First-principles data

We ran PBE on monoclinic Lu4O3Te3 (Cm) (remark: doubtful) and found that its electron effective mass m* is 0.47 m_e.